freestanding monolayer h-BN, one impact of a neutral 25 eV Cl atom, incident along the normal, on a line that passes 0.71 Å from B at the top and 0.73 Å from N at the top, slab at 0 K | r2SCAN molecular dynamics (remark: not checked against measurements; one trajectory, not a mean) | energy along the normal that the reflected Cl lacks to escape: 0.14 eV | lateral kinetic energy of the reflected Cl (as it comes clear): 0.05 eV